Simulation summary

| Compound | Symmetry | System | Functional | Remark | Result |
|---|---|---|---|---|---|
| coincidence interface of Si-terminated NiSi2(111) with O-terminated α-quartz SiO2(0001) | - | coincidence-site match of 7:4 surface cells, θ = 19.1°, SiO2 strain 2.4%, 2.4% | DFT (PBEsol) | not checked against measurements; an idealized interface; a lower structure may exist; the partner has distorted; the bare oxygen-rich face may have a lower form | work of separation on the NiSi2 side of the interface, with the NiSi2 interfacial layer left behind 2.81 J m⁻² |
| OH-terminated α-Al2O3(1-102) with terminal and bridging OH densities of 4.1 and 4.1 nm⁻², respectively | - | C atom (in C3H9Si; bonded to 3 H and Si; one of 3 alike) of the adsorbed product of the step O-H* + SiMe3(NMe2) → O-SiMe3* + HNMe2, adsorbate coverage of 0.82 per nm² | HSE06 ΔSCF on r2SCAN+rVV10 geometries | its lab check passed, but had no case like this; the product may have lower forms | C 1s XPS binding energy referred to the vacuum level of the surface before adsorption and calibrated to a single measured peak 288.75 eV |
| wurtzite AlN co-doped with Mg (16.7% of cation sites) and Hf (16.7% of cation sites) | - | (0001) film, equibiaxial strain -2%, one SQS realization, cell contents Al32Mg8Hf8N48 | r2SCAN+rVV10 | this method missed its lab check | ε_∞ perpendicular to c 4.76; high-frequency dielectric constant parallel to the c axis 5.00 |
| gas-phase reaction Ru(tmm)(CO)2 + HOSiH2OSiH2OH → RuH(OSiH2OSiH2OH)(tmm)(CO)2 | - | second reactant: a molecular model of a pair of neighbouring silanols; surface modeled: silica; tmm: trimethylenemethane | ωB97X-D3(BJ) | - | Δ‡S at 298 K and 1 bar (singlet PES, referenced to separated reactants) -201.2 J/(mol K); zero-point energy correction to the activation enthalpy from separated reactants (singlet pathway) -6.8 kJ/mol |
| CdS | F-43m | slip by 1/6[11-2] on the (111) plane, twinning GSFE path, glide set, starting from a crystal with an intrinsic stacking fault on the adjacent plane | PBEsol on r2SCAN geometries | not checked against measurements | unstable stacking-fault energy with the perfect crystal as zero, atoms relaxed only normal to the slip plane 629 mJ/m²; generalized stacking fault energy (GSFE) at the end of the slip path, referenced to the perfect crystal, relaxed only normal to the fault plane -4.6 mJ/m² |
| amorphous InGaZnO4 with 6.9 OH per nm² | - | Mo(CO)6 adsorbed, 1.16 nm² cell, gas at 10 Pa | transition-state theory on optB88-vdW//r2SCAN+rVV10 | not checked against measurements; one patch of a glass that a learned potential made; the slab has a lower form | lg θ_eq for molecular adsorption at 250 °C, with no reactions considered -5.2 |
| amorphous SiO2 with 4.1 OH/nm² | - | reaction EtSH → SEt* + H* (by S-H scission, opening one of the surface's Si-O bonds; EtSH = ethanethiol), 1.45 nm² surface unit cell, gas-phase pressure of 10 Pa | transition-state theory on r2SCAN+rVV10 | this method missed its lab check on sticking probabilities; a lower path may exist; one patch of a glass that a learned potential made; the product can fall back, so it assumes a further step that takes 1 s; the slab has a lower form; with estimated vibrations | log10 of the net rate per site in s⁻¹ at 150 °C, for this reaction in the absence of competing ones -14.4; log10 of the net rate per site in s⁻¹ at 250 °C, for this reaction in the absence of competing ones -14.3; log10 of the net rate per site in s⁻¹ at 350 °C, for this reaction in the absence of competing ones -14.2; log10 of the net rate per site in s⁻¹ at 450 °C, for this reaction in the absence of competing ones -14.1 |
| Ga-site-doped GaN (P63mc, [Si]/([Si]+[Ga]) = 2.78%, N_Si = 1.2×10²¹ cm⁻³) | - | regularly spaced neutral dopants, constrained to the pristine r2SCAN cell, no SO coupling | LAK on r2SCAN geometries | not checked against measurements | Fermi energy measured from the bottom of the conduction band 1.285 eV |